Calculated properties

DFT-PBEsol gives NbTaCN in Pmn21 (remark: doubtful: it includes the strain energy of another functional's geometry) an energy relative to the Cm ordering with 75% unlike pairs of -0.102 meV per atom.